First-principles data

AlGaInP₃ (P3m1), +3.6% shear deformation between [1-100] and [0001] | PW91 | harmonic average of the effective mass of holes over crystal directions: 0.251 m₀